First-principles data

CoSi2, (110) film, about 10 Å thick, with Ni for the outermost Co | DFT-PBEsol | magnetization M: 0.04 μB/atom
NbSn₂(010) surface (Fddd), 7.4 Å slab | DFT-PBE | density of states within about 0.2 eV of the Fermi energy: 0.739 states/eV per atom
Ti₂Pd₃(001) surface (Cmcm), 4.6 Å slab | DFT-PBE | surface energy: 1.46 J/m2
ordered In₀.₅Al₀.₅N(112̄0) surface (P3m1), 6.6 Å slab | DFT-PBEsol | conduction band minimum below the vacuum level: 4.33 eV
Ga3AlSb4 (Pmm2), Te substituting for Sb (next to 2 Al and 2 Ga), 1 in 16 | PBE+D3 (remark: doubtful: it includes the strain energy of another functional's geometry) | energy of substitution: 0.22 eV
CoNiGe₂(010) surface (Pmn2₁), 10.7 Å slab | PET-OMat-S (machine-learned potential) | surface energy: 1.90 J/m2
NaTlIn₂C₂ (P6̄m2) | optB88-vdW | density of states within about 0.4 eV of the Fermi energy: 0.250 states/eV per atom
TaMoS₂Te₂ (P6̄m2), neutral antisite Mo on the Ta sublattice (Mo_Ta), 24-site supercell | DFT-PBE | density of states within about 0.4 eV of the Fermi energy: 0.471 states/eV per atom
WSSe (Cm), 2D form, N = 2 layers | r²SCAN+rVV10 (remark: doubtful) | E_vac − E_VBM: 5.45 eV
VZn3 (Pm-3m), neutral Zn vacancy, 32-atom cell, V-rich | MACE-MPA-0 (machine-learned potential) | ΔEf: 1.53 eV
In₃Ga₂Al₃PN₇ (Cm) | PET-OMat-S (machine-learned potential) | Hill shear modulus: 64.64 GPa | E_VRH: 166.4 GPa | highest Γ-point phonon frequency of the simulation cell: 725.5 cm⁻¹ | enthalpy of mixing ΔH_mix from the Cm end members In₃Ga₂Al₃P₈ and In₃Ga₂Al₃N₈: 72.36 meV atom⁻¹ | VRH Poisson's ratio: 0.287 | HV (empirical estimate): 9.760 GPa
GaBAl₂N₄ (Pm) | DFT-PBEsol (remark: doubtful) | static dielectric constant κ: 42.0
AlInSe2 (P1) | PET-OMat-S+D3(BJ) (machine-learned potential) | atomic volume: 25.3 Å^3/atom
ordered Ga₀.₂Al₀.₈As (I4̄) | DFT-PBEsol | formation energy: -0.41 eV/atom
ZB GaAs(110) surface, 14.3 Å slab | DFT-PBEsol | E_vac − E_VBM: 4.86 eV; vs lab value: ionisation energy 5.4 eV (single crystal, (110) face, cleaved surface, photoelectric yield spectra)
Fe₂Ni₃, (100) slab, slab thickness ca. 7 Å, Miller indices {211} in the underlying cubic lattice, Mn substitution at the outermost Fe positions | DFT-PBE | magnetization M: 1.72 μB/atom